First-principles data

We ran DFT-LDA on CuPbF₆ [P-3] (remark: doubtful: it includes the strain energy of another functional's geometry) and found that its formation energy is -1.97 eV/atom.

When Cs₂N₃I [P4/mbm] is calculated with HSEsol (remark: doubtful), the hole mass (harmonic mean over directions) is 1.248 m_e.

We ran SevenNet-0 (machine-learned potential) on Ti2RuNiBi2 [I-42d] (remark: without LO-TO splitting) and found that its highest zone-center phonon frequency is 205 cm-1.

When CuCdAlSe₃ [Cm] is calculated with SG4, the volume is 23.4 Å³/atom.

We ran r2SCAN meta-GGA on LaLuP₂ [P4/mmm] (P2/m atomic arrangement with 67% mixed pairs) and found that its density of states within about 0.4 eV of the Fermi level is 0.110 states/eV per atom and its energy relative to the R-3m order is 72.86 meV/atom.

We ran PET-OMat-S (machine-learned potential) on TiNb₅B₃ [R3] and found that its formation energy is -0.30 eV/atom.

When Pb₂Sn₂STe₃ [Pmmm] is calculated with PET-OMAD-S (machine-learned potential) (remark: without LO-TO splitting), the highest zone-center phonon frequency is 131 cm-1.

When Mn13Fe3 [Amm2] is calculated with DFT (PBEsol) (remark: doubtful), the longitudinal speed of sound in a polycrystal is 6.545 km/s, the transverse speed of sound in a polycrystal is 3.837 km/s and the elastic Debye temperature is 577.7 K.